First-principles data

| compound | system | functional | remark | log₁₀ of the equilibrium fractional surface coverage of the undissociated molecule at 250 °C, reactions excluded |
|---|---|---|---|---|
| methyl-terminated amorphous SiO2 with residual OH (2.8 Si-CH3 and 1.4 OH per nm²), a model of SiOCH | p-toluidine adsorbed, 1.45 nm² cell, gas at 10 Pa | transition-state theory on HSE06-D3(BJ)//r2SCAN+rVV10 | not checked against measurements; one patch of a glass that a learned potential made; the slab may have a lower form | -3.9 |
| clean (110) surface of tungsten | HfCl4 adsorbed on a full inhibitor layer of butylphosphonic acid (bound by BuPO3H2 → PC4H10O3* + ½ H2; 5.4 per nm²), less one molecule per cell,, 1.48 nm² cell, gas at 10 Pa | transition-state theory on r2SCAN+rVV10 | not checked against measurements; the adsorbed precursor has a lower state, perhaps behind a barrier; the reference layer relaxed to a lower form; with estimated vibrations | -8.4 |
| amorphous Si3N4 with 4.3 NH2 and 4.3 NH per nm² | pyrrole adsorbed, 1.16 nm² cell, gas at 10 Pa | transition-state theory on rev-vdW-DF2//r2SCAN+rVV10 | not checked against measurements; one patch of a glass that a learned potential made; the slab has a lower form | -5.8 |